DFT results

[rev-vdW-DF2//r²SCAN+rVV10] initially bare 4H-SiC(11-20), after adsorbing 0.9 O per nm², 1.07 nm² cell (remark: a rebuilt layer, which a real surface needn't reach; r2SCAN+rVV10 missed its lab check on level shifts; this coverage is unstable against its neighbours, or a lower structure was missed): shift of the vacuum level from the unmodified surface (against the potential deep in the slab) = -0.08 eV
[r²SCAN+rVV10] SiOₓ (amorphous, x = 1.5, cell formula Si₄₄O₆₆), one He atom, at one cell's bottleneck, in a ring of 8 Si and 7 O atoms, centred 1.93 Å from the nearest atom of the undisturbed glass, closest contact He to O 2.25 Å, at the transition state (remark: the glass is a bond-switching model): Bader charge of He = -0.02 e, largest displacement of an atom of the glass = 0.34 Å, strain energy of the glass = 0.17 eV
[RPBE-D3//r²SCAN+rVV10] PH₃ on the fluorinated α-Al₂O₃ (0001) face with 5.1 on-top F and 5.1 bridging F per square nanometre, coverage 0.73 per nm², intact (remark: not checked against measurements): adsorption energy (negative if bound) = -0.60 eV
[HSE06-D3(BJ) on r²SCAN+rVV10 geometries] one H₂O molecule on free-standing trigonal-prismatic (1H) monolayer MoS₂ with a single-ring pore of three Mo and three S columns, chemisorbed (remark: one such state, which may not be the lowest): size of the largest atomic moment that opposes the main one (in its PAW sphere) = 0.58 μB, size of the largest atomic moment (in its PAW sphere) = 0.59 μB, calculated gap between the filled and empty levels at Γ (in a periodic sheet of 72 atoms) = 0.92 eV
[DD-RSH-CAM] cubic AlGa₇As₈ in #216, C interstitial, an ordered alloy (remark: a lower state may be missing; spin-orbit coupling matters here, and is left out; this method missed its lab check): transition level above valence band (+1/0) = 0.34 eV, transition level below conduction band (+1/0) = 1.37 eV, transition level above valence band (0/-1) = 1.05 eV, transition level below conduction band (0/-1) = 0.66 eV
[RPBE on r²SCAN geometries] hexagonal WC in #187, Sc incorporated on the W sublattice (remark: not checked against measurements; may not be converged with the cell's size): solution energy (against bulk Sc and bulk W) = 1.76 eV
[rev-vdW-DF2//r²SCAN+rVV10] GaN(0001), with OH on three in four of the top Ga atoms and H2O on the rest, after adsorbing 3.8 HCl per nm², 1.05 nm² cell (remark: a rebuilt layer, which a real surface needn't reach; the polar slab has an unscreened field; the starting surface has a lower form): shift of the vacuum level from the unmodified surface (against the potential deep in the slab) = 0.29 eV
[HSE06 on r²SCAN geometries] amorphous ternary oxide containing gallium and zinc in a mole ratio of 5 to 1, O atom (bonded to 3 Ga; 2.95 Å from the defect) at interstitial H (charge -1; as H on metal; nearest metals Ga at 1.5 Å, Zn at 2.2 Å, Ga at 2.7 Å, Ga at 3.0 Å and Ga at 3.3 Å) (remark: such values missed their lab check; a learned potential made the glass; usually not the lowest form at this charge; includes a lasting rearrangement of the glass): quadrupole coupling C_Q of ¹⁷O = 4.87 MHz
[B3LYP-D4/C-PCM] first transition state in the aqueous cleavage of the Si-C bond of Si(CH3)(OH)2-CH3 (a cluster model of a low-k organosilicate) by F⁻, 3 further explicit waters, etchant at 1 mol/L, associative path; at this point: Si-F forms: Si-C distance (bond to the leaving group) = 1.867 Å, magnitude of the imaginary frequency = 149 cm-1, Si-F distance (forming bond) = 2.257 Å, angle between the forming bond and the bond to the leaving group = 83 degrees
[HSE06] hexagonal La₂O₃ in #164, pair made of Si incorporated on the La sublattice and Zr incorporated on the La sublattice, charge +1, spin 1/2, about Cs symmetry, nucleus: La with 7 O at 2.40 to 2.66 Å, 4.01 Å from the atom with the most spin, mean of 2 alike (remark: hardly checked against measurements for such a metal; this charge is never the stable one; the isotropic part lacks core polarization): isotropic ¹³⁹La hyperfine coupling a = 20.2 MHz, axial ¹³⁹La hyperfine coupling b (A∥ = a + 2b) = 0.87 MHz
[r2SCAN] ZrO₂:Nd (Pca2₁, 6.25% cation-site substitution, 1.56% of O sites vacant for charge balance), (111) film at -2% biaxial strain, one quasi-random Zr30Nd2O63 cell, single domain, axis 1 the long one and 3 along the polarization as counted from fluorite (remark: not checked against measurements; functionals disagree widely): piezoelectric constant d33,f of a clamped film (along its normal) = -5.31 pm/V
[r2SCAN] monoclinic HfO2(010) between W(110) electrodes with 5.6 more O per nm², W atom (bonded to 1 O at 1.99 Å and 10 W at 2.64 to 3.28 Å; 2.3 Å from the defect's centre; in the electrode's outer plane) at an O vacancy (1.8 Å into the monoclinic HfO2(010) from the electrode's outer plane) in a stack (remark: one small model of the interface): Bader charge of W (ground state) = 0.42 e
[LAK ΔSCF on r²SCAN geometries] amorphous In-Ga-Zn-O (In:Ga:Zn = 10:1:1), O atom (neighbours In at 2.11 Å (which has 5 O), In at 2.20 Å (5 O), In at 2.21 Å (5 O), In at 2.30 Å (4 O); 2.7 Å from the defect) at an O vacancy (charge 0; the missing O was bonded to 4 In; nearest metals In at 1.5 Å, In at 1.9 Å, In at 2.4 Å, In at 2.6 Å and In at 3.7 Å) (remark: not checked against measurements; a learned potential made the glass; includes a lasting rearrangement of the glass): core-level O 1s binding-energy shift (relative to its element's mean in the defect-free film) = 0.02 eV
[r²SCAN ΔSCF] amorphous In-Ga-Zn-O (In:Ga:Zn = 2:3:1), O atom (of a hydroxyl; neighbours Ga at 1.84 Å (which has 4 O), In at 2.13 Å (6 O); H at 1.029 Å; 1.03 Å from the defect) at interstitial H (charge -1; as a hydroxyl; nearest metals Ga at 2.1 Å, Ga at 2.3 Å, In at 2.4 Å, Zn at 2.7 Å and Zn at 3.2 Å) (remark: a learned potential made the glass; the structure isn't a minimum in HSE06; metals trap two of the electrons, and in HSE06 such forms are almost never as stable as charge +1; without the cell's charged background, about 0.2 eV higher per unit of positive charge): core-level O 1s binding-energy shift (relative to its element's mean in the defect-free film) = 0.89 eV
[r²SCAN+rVV10] La-Ta co-doped m-HfO₂ (P21/c), 6.25 cat% La and 6.25 cat% Ta, clamped to the polar phase's (001) plane at 0% biaxial strain, in its own lowest orientation, one quasi-random Hf28La2Ta2O64 cell: mean Bader charge of La = 2.13 e
[HSE06] monoclinic Ga₂O₃, Ti incorporated on the Ga sublattice, on the Ga site with 6 O neighbours at a mean 2.00 Å, net spin 0 μB at charge +1 and 1 μB at charge 0 (remark: the host also self-traps holes; such energies were too low in their lab check): vertical emission energy if radiative (hole capture at charge 0) = 2.45 eV
[optB88-vdW//rev-vdW-DF2] the reaction Mo((CH3)3CN)2(N(CH3)2)2* + H* → Mo((CH3)3CN)2(N(CH3)2)* + HN(CH3)2* on Si-terminated hexagonal MoSi2(10-11) (remark: this method puts whole depositions too far uphill): reaction energy (each species adsorbed separately) = -1.35 eV
[PBEsol] diffusion of the interstitial Cu along the Σ9 (221)[1-10] symmetric tilt grain boundary in rock-salt TiN (remark: not checked against measurements): migration barrier (along [1-10]) = 1.76 eV
[optB88-vdW//rev-vdW-DF2] HF* + * → F* + H* on Rh(100), with * a surface site (remark: the same calculation in rev-vdW-DF2 missed its lab check): activation barrier from the adsorbed reactant = 0.41 eV, energy of the transition state relative to the gas-phase reactant = 0.18 eV
[optB88-vdW//rev-vdW-DF2] atomic O adsorbed on Mo(321) precovered with 7.2 Cl per nm², 1.11 nm² cell (remark: the same calculation in rev-vdW-DF2 missed its lab check on clean surfaces): formation energy (against H2O(g) and H2(g)) = -1.37 eV, change in adsorption energy from the clean surface (positive if weaker) = 0.51 eV
[r2SCAN] B on Ta's site in amorphous Ta40W35Si25, mean over sites (remark: not checked against measurements; a learned potential made the glass; some hops differ from the host atom's; only 1 site gave a value; sites were chosen for an easy hop of the host's atom): binding energy to a neighbouring Ta vacancy (positive if they attract) = -0.16 eV, activation energy of the vacancy hop relative to Ta's own (barrier difference less binding) = -0.50 eV
[DD-RSH-CAM] monoclinic Al₇BN₈ in #8, Re incorporated on the Al sublattice, an ordered alloy, on the 4b site with 4 N neighbours at a mean 1.90 Å: emission width at 300 K (hole capture at charge +1) = 0.72 eV
[r²SCAN with half a core hole] amorphous In-Ga-Zn-O (In:Ga:Zn = 1:1:2), O atom (neighbours Ga at 1.92 Å (which has 4 O), Ga at 1.99 Å (4 O), In at 2.10 Å (5 O), Zn at 2.32 Å (4 O); 3.8 Å from the defect) at an O vacancy (charge +2; the missing O was bonded to 2 Ga and 1 Zn; nearest metals Zn at 1.9 Å, Ga at 2.2 Å, Zn at 2.5 Å, Zn at 2.6 Å and Ga at 2.9 Å), 1 eV broadening, energy scale calibrated to ZnO's measured peak (remark: such values missed their lab check; a learned potential made the glass; includes a lasting rearrangement of the glass): onset of the O K-edge absorption (where the cross-section reaches 0.25 Mb) = 532.14 eV, centroid of the O K-edge absorption (over 528 to 548 eV) = 538.58 eV, peak energy of the O K-edge absorption (1st of 2 peaks) = 536.0 eV, peak energy of the O K-edge absorption (2nd of 2 peaks) = 537.8 eV
[optB88-vdW//rev-vdW-DF2] reaction Ti(N(CH3)2)4* + H* → Ti(N(CH3)2)3* + HN(CH3)2* on Si-terminated C54-TiSi2(111) precovered with 13.2 H per nm², 1.82 nm² cell (remark: the same calculation in rev-vdW-DF2 missed its lab check on clean surfaces' barriers; the layer has a lower arrangement that the search missed; the surface itself rearranges; the layer rearranges into a lower form than its reference; the search may have missed a lower arrangement of the layer; may include a further rebuilding of the surface; the clean surface was searched harder than the layer; the clean surface's cell may differ in width; the clean surface's value is doubtful): energy of the transition state less that on the clean surface, both relative to the gas = 0.90 eV